HSE06 hybrid DFT run on C10H8CdCl2N2 (C2/c, #15) finished: calculated least direct gap = 3.83 eV, calculated band gap with spin-orbit coupling = 3.74 eV
HSE06 hybrid DFT run on RbAgIBr6 (Imm2, #44) finished: calculated least direct gap = 1.28 eV
HSE06 hybrid DFT run on C18H48Ge4Si (R3, #146) finished: calculated least direct gap = 5.75 eV, calculated band gap with spin-orbit coupling = 5.64 eV
HSE06 hybrid DFT run on FeCrO2Br2 (Pmm2, #25) finished: calculated least direct gap = 2.28 eV
HSE06 hybrid DFT run on rubidium sodium titanium fluoride (RbNa2TiF6) (Pnnm, #58) finished: calculated least direct gap = 3.24 eV
HSE06 hybrid DFT run on silver bismuth fluoride (AgBi2F8) (C2/m, #12) finished: calculated least direct gap = 1.92 eV, calculated band gap with spin-orbit coupling = 1.74 eV
HSE06 hybrid DFT run on strontium zinc antimonide (Sr2ZnSb2) (Cmc21, #36) finished: calculated least direct gap = 1.09 eV, calculated band gap with spin-orbit coupling = 0.75 eV, calculated least direct gap with spin-orbit coupling = 0.90 eV
HSE06 hybrid DFT run on SnN2Te2 (C2/m, #12) finished: calculated least direct gap = 0.68 eV, calculated band gap with spin-orbit coupling = 0.00 eV
HSE06 hybrid DFT run on Nb3AtBr7 (P3m1, #156) finished: calculated least direct gap = 1.22 eV
HSE06 hybrid DFT run on Zn4AsNI2 (I-4, #82) finished: calculated least direct gap = 2.20 eV, calculated band gap with spin-orbit coupling = 2.01 eV, calculated least direct gap with spin-orbit coupling = 2.01 eV
HSE06 hybrid DFT run on thallium manganese scandium telluride (TlMnScTe3) (Cmcm, #63) finished: calculated least direct gap = 1.75 eV, calculated band gap with spin-orbit coupling = 1.53 eV
HSE06 hybrid DFT run on Rb2KHfOF5 (I4mm, #107) finished: calculated least direct gap = 6.03 eV, calculated band gap with spin-orbit coupling = 6.01 eV, calculated least direct gap with spin-orbit coupling = 6.01 eV
HSE06 hybrid DFT run on sodium titanium vanadium oxide (Na3TiV3O8) (C2/m, #12) finished: calculated least direct gap = 2.75 eV
r2SCAN+rVV10 run on francium lithium phosphide (FrLi2P) (Pmmn, #59) finished: calculated least direct gap = 0.89 eV, calculated band gap with spin-orbit coupling = 0.91 eV, calculated least direct gap with spin-orbit coupling = 0.91 eV
r2SCAN meta-GGA run on BaSrCl2F2 (P4mm, #99) finished: calculated least direct gap = 5.99 eV
HSE06 hybrid DFT run on Cr2MoSiO6 (P1, #1) finished: calculated least direct gap = 2.45 eV
HSE06 hybrid DFT run on rubidium samarium yttrium selenide (Rb3SmY2Se6) (C2/m, #12) (remark: 4f levels left out) finished: calculated least direct gap = 3.21 eV
r2SCAN meta-GGA run on CdPt(PO4)2 (C2/m, #12) finished: calculated least direct gap = 2.28 eV, calculated band gap with spin-orbit coupling = 2.01 eV
HSE06 hybrid DFT run on Rb3VF6 (C2/m) finished: calculated least direct gap = 3.71 eV
HSE06 hybrid DFT run on GdCuOS (P4/nmm, #129) finished: calculated least direct gap = 2.76 eV
HSE06 hybrid DFT run on thallium strontium scandium chloride (TlSrScCl6) (P-31c, #163) finished: calculated least direct gap = 4.62 eV, calculated band gap with spin-orbit coupling = 4.41 eV, calculated least direct gap with spin-orbit coupling = 4.49 eV
HSE06 hybrid DFT run on rhombohedral C60 polymer (C) (R-3m, #166) finished: calculated least direct gap = 1.44 eV, calculated band gap with spin-orbit coupling = 1.32 eV; vs experimental value: C (diamond, Fd-3m): smallest direct gap 7.35 eV, band gap 5.48 eV (298 K)
HSE06 hybrid DFT run on Rb2Tl2CdBr6 (C2/m) finished: calculated least direct gap = 3.78 eV, calculated band gap with spin-orbit coupling = 3.62 eV, calculated least direct gap with spin-orbit coupling = 3.62 eV
HSE06 hybrid DFT run on cesium copper neptunium sulfide (CsCuNpS3) (Cmcm, #63) finished: calculated least direct gap = 2.07 eV